Task: estimate the PBEsol+DMFT result for AuNiSbSn [P3m1].
Answer: theoretical band gap 0.00 eV

Q: What does M11-L give for Ge5N8Si [R-3m]?
A: The theoretical band gap is 2.46 eV.

Task: estimate the r2SCAN0 result for Ag2Ga2Mg2S3Se3 [P1].
Answer: theoretical band gap 2.61 eV

Q: What does HISS give for Ac3Cs2KTe6 [C2/m]?
A: The theoretical band gap is 2.78 eV.